Computed values

compound; symmetry; case; method; remark; result
tetragonal WRu3Si2; P4/mmm; neutral interstitial N atom (N_{i}), 24-atom supercell; SCAN; doubtful; density of states within about 0.4 eV of the Fermi level 0.363 states/eV per atom
WMo2Se6; -; neutral Se on the Mo site (Se_{Mo}) (site 1 of 2) in a sheet, 27-atom supercell; LAK; -; electron affinity 4.7 eV